With r2SCAN meta-GGA, we obtain for Ca4As2N (I4/mmm, no. 139) a mean Bader charge (Ca) of 1.41 e, a mean Bader charge (As) of -1.90 e and a mean Bader charge (N) of -1.84 e.
With r2SCAN meta-GGA, we obtain for ScTa4C5 (R-3m, no. 166) a mean Bader charge (Sc) of 1.72 e, a mean Bader charge (Ta) of 2.04 e and a mean Bader charge (C) of -1.98 e.
With r2SCAN+rVV10, we obtain for GaHTe (Cm) a mean Bader charge (Ga) of 0.50 e, a mean Bader charge (H) of -0.01 e and a mean Bader charge (Te) of -0.49 e.
With r2SCAN meta-GGA, we obtain for YCo3Al2 (P6/mmm, no. 191) a mean Bader charge (Y) of 1.65 e, a mean Bader charge (Co) of -1.44 e and a mean Bader charge (Al) of 1.34 e.
With r2SCAN meta-GGA, we obtain for La2NiRh (Fm-3m, no. 225) a mean Bader charge (La) of 1.27 e, a mean Bader charge (Ni) of -1.02 e and a mean Bader charge (Rh) of -1.51 e.
Calculations on RbLiFeBr4 (I-4) with r2SCAN+U+rVV10 yield a mean Bader charge (Rb) of 0.86 e, a mean Bader charge (Li) of 0.89 e, a mean Bader charge (Fe) of 1.21 e and a mean Bader charge (Br) of -0.74 e.
With r2SCAN meta-GGA, we obtain for Y3InO (P6_3/mmc, no. 194) a mean Bader charge (Y) of 1.34 e, a mean Bader charge (In) of -2.40 e and a mean Bader charge (O) of -1.55 e.
With r2SCAN meta-GGA, we obtain for Sc2ZrZn9 (R-3m) a mean Bader charge (Sc) of 1.47 e, a mean Bader charge (Zr) of 1.32 e and a mean Bader charge (Zn) of -0.47 e.
With r2SCAN meta-GGA, we obtain for Ir2AlB2 (I4/mmm, no. 139) a mean Bader charge (Ir) of -1.47 e, a mean Bader charge (Al) of 2.13 e and a mean Bader charge (B) of 0.41 e.
Calculations on Dion–Jacobson RbBiNb2O7 with r2SCAN meta-GGA yield a mean Bader charge (Rb) of 0.90 e, a mean Bader charge (Bi) of 1.99 e, a mean Bader charge (Nb) of 2.81 e and a mean Bader charge (O) of -1.22 e.
With r2SCAN meta-GGA, we obtain for delafossite CuScO2 (R-3m) a mean Bader charge (Cu) of 0.58 e, a mean Bader charge (Sc) of 2.09 e and a mean Bader charge (O) of -1.34 e.
Calculations on RbNa2UBr6 (R3) with r2SCAN+U yield a mean Bader charge (Rb) of 0.86 e, a mean Bader charge (Na) of 0.88 e, a mean Bader charge (U) of 2.03 e and a mean Bader charge (Br) of -0.78 e.
Calculations on Ca2IrSi2 (P4/mbm, no. 127) with r2SCAN meta-GGA yield a mean Bader charge (Ca) of 1.33 e, a mean Bader charge (Ir) of -1.53 e and a mean Bader charge (Si) of -0.56 e.
With r2SCAN+rVV10, we obtain for KTh2Se6 (Immm, no. 71) a mean Bader charge (K) of 0.83 e, a mean Bader charge (Th) of 2.23 e and a mean Bader charge (Se) of -0.88 e.
With r2SCAN+rVV10, we obtain for NbAt4 (C2/m, no. 12) a mean Bader charge (Nb) of 1.36 e and a mean Bader charge (At) of -0.34 e.
With r2SCAN meta-GGA, we obtain for Sc2CrC3 (Pbam, no. 55) a mean Bader charge (Sc) of 1.68 e, a mean Bader charge (Cr) of 1.10 e and a mean Bader charge (C) of -1.49 e.
Calculations on La6Bi3SbTe2 (C2/m, no. 12) with r2SCAN+rVV10 yield a mean Bader charge (La) of 1.55 e, a mean Bader charge (Bi) of -1.60 e, a mean Bader charge (Sb) of -1.69 e and a mean Bader charge (Te) of -1.40 e.
With r2SCAN meta-GGA, we obtain for SrCrSeO6 (C2, no. 5) a mean Bader charge (Sr) of 1.72 e, a mean Bader charge (Cr) of 2.06 e, a mean Bader charge (Se) of 2.88 e and a mean Bader charge (O) of -1.11 e.
With r2SCAN meta-GGA, we obtain for Y3CuZn3 (C2/m, no. 12) a mean Bader charge (Y) of 1.51 e, a mean Bader charge (Cu) of -0.92 e and a mean Bader charge (Zn) of -1.20 e.
Calculations on AgNbS3 (Cmcm, no. 63) with r2SCAN meta-GGA yield a mean Bader charge (Ag) of 0.47 e, a mean Bader charge (Nb) of 1.94 e and a mean Bader charge (S) of -0.80 e.
With r2SCAN meta-GGA, we obtain for SrCa2Cu9 (R-3m, no. 166) a mean Bader charge (Sr) of 1.32 e, a mean Bader charge (Ca) of 1.30 e and a mean Bader charge (Cu) of -0.44 e.
Calculations on CrRh4CuGa2 (P4/mmm, no. 123) with r2SCAN meta-GGA yield a mean Bader charge (Cr) of 1.02 e, a mean Bader charge (Rh) of -0.60 e, a mean Bader charge (Cu) of 0.20 e and a mean Bader charge (Ga) of 0.58 e.
Calculations on RbTlIrF6 (P-31c, no. 163) with r2SCAN meta-GGA yield a mean Bader charge (Rb) of 0.93 e, a mean Bader charge (Tl) of 0.91 e, a mean Bader charge (Ir) of 2.14 e and a mean Bader charge (F) of -0.66 e.
With r2SCAN+rVV10, we obtain for Y2Se3 (C2/m, no. 12) a mean Bader charge (Y) of 1.96 e and a mean Bader charge (Se) of -1.31 e.
Calculations on Mg8Pt2In (C2/m, no. 12) with r2SCAN meta-GGA yield a mean Bader charge (Mg) of 1.39 e, a mean Bader charge (Pt) of -4.19 e and a mean Bader charge (In) of -2.76 e.
Calculations on Sn3Se2Cl2 (C2/m, no. 12) with r2SCAN+rVV10 yield a mean Bader charge (Sn) of 1.02 e, a mean Bader charge (Se) of -0.83 e and a mean Bader charge (Cl) of -0.71 e.
With r2SCAN meta-GGA, we obtain for Mg5Ni9P7 (P-6, no. 174) a mean Bader charge (Mg) of 1.67 e, a mean Bader charge (Ni) of -0.08 e and a mean Bader charge (P) of -1.09 e.
Calculations on MnRh3 (Pm-3m, no. 221) with r2SCAN meta-GGA yield a mean Bader charge (Mn) of 0.92 e and a mean Bader charge (Rh) of -0.31 e.
Calculations on ThNiSi (I4_1md, no. 109) with r2SCAN meta-GGA yield a mean Bader charge (Th) of 1.74 e, a mean Bader charge (Ni) of -0.89 e and a mean Bader charge (Si) of -0.85 e.
With r2SCAN meta-GGA, we obtain for Ba4SrIr3O12 (C2/m, no. 12) a mean Bader charge (Ba) of 1.63 e, a mean Bader charge (Sr) of 1.58 e, a mean Bader charge (Ir) of 1.83 e and a mean Bader charge (O) of -1.13 e.
Calculations on RbVWO6 (P312) with r2SCAN meta-GGA yield a mean Bader charge (Rb) of 0.92 e, a mean Bader charge (V) of 2.36 e, a mean Bader charge (W) of 3.12 e and a mean Bader charge (O) of -1.07 e.
With r2SCAN+U+rVV10, we obtain for Ni(NO3)2·6H2O (P-1, no. 2) a mean Bader charge (N) of 0.90 e, a mean Bader charge (H) of 0.64 e, a mean Bader charge (Ni) of 1.41 e and a mean Bader charge (O) of -0.91 e.